First-principles data

formula, symmetry, theory, B0 [GPa]
orthorhombic LiIr3O8, "Cmmm, No. 65", DFT (r2SCAN), 199
tetragonal TiNb3Zn, "I4mm, No. 107", DFT (r2SCAN), 148
Mg11NiO12, P4/mmm, r²SCAN+U, 170
tetragonal Mn4Al4Si3, "I4/mmm, No. 139", DFT (r2SCAN), 155
trigonal Mg2Hg2Te3I2, "P-3m1, No. 164", r²SCAN+rVV10, 24
cubic Sr2NiPdH6, "Fm-3m, No. 225", DFT (r2SCAN), 85
patrónite (VS4), -, r²SCAN+rVV10, 22
TiNbO2, R-3m, r²SCAN+U, 235
orthorhombic MgAl2SiN4, "Pmn21, No. 31", DFT (r2SCAN), 199
monoclinic Pt2Ga2O7, "C2/m, No. 12", DFT (r2SCAN), 77
tetragonal ordered LiIn0.125Ga0.875Te2, "P-4, No. 81", r²SCAN+rVV10, 31
Sc6C2O2N, C2/m, DFT (r2SCAN), 151
orthorhombic La3BiThSbHO3, "Pmm2, No. 25", DFT (r2SCAN), 84
tetragonal Na2CaTe, "I4/mmm, No. 139", r²SCAN+rVV10, 17
orthorhombic KPdF5, "P212121, No. 19", DFT (r2SCAN), 24
orthorhombic Ra2Ge, "Pnma, No. 62", DFT (r2SCAN), 21
trigonal Mg2TiO3, "P-3m1, No. 164", r²SCAN+U, 164
TiV2C3, P-3m1, DFT (r2SCAN), 301
orthorhombic ordered K0.5Na0.5MgHF2, "Cmmm, No. 65", r²SCAN+rVV10, 59
BaGe2P2, R-3m, DFT (r2SCAN), 47
cubic Y6Al2N, "Fm-3m, No. 225", DFT (r2SCAN), 64
monoclinic Sr18NiTi8O36, "C2/m, No. 12", DFT (r2SCAN), 137
orthorhombic YTaNb2O6, "Cmcm, No. 63", DFT (r2SCAN), 174
tetragonal Ra2FeWO6, "I4/mmm, No. 139", r²SCAN+U, 127
rhombohedral LaThSc2Bi2Sb2, "R-3m, No. 166", DFT (r2SCAN), 65
orthorhombic Ba3Mn7O10, "Cmcm, No. 63", r²SCAN+U, 114
rhombohedral ordered Sr0.5Ca0.5SnO3, "R-3, No. 148", DFT (r2SCAN), 129
cubic LiSb2Se4, "Fd-3m, No. 227", r²SCAN+rVV10, 40
cubic Li8NiPd3Si4, "P-43m, No. 215", DFT (r2SCAN), 90
tetragonal LuHfPt2SnBi, "P-4m2, No. 115", DFT (r2SCAN), 123
orthorhombic RuSiSe, "Pmn21, No. 31", DFT (r2SCAN), 151
Rb2ErGaF6, Fm-3m, r²SCAN+rVV10, 41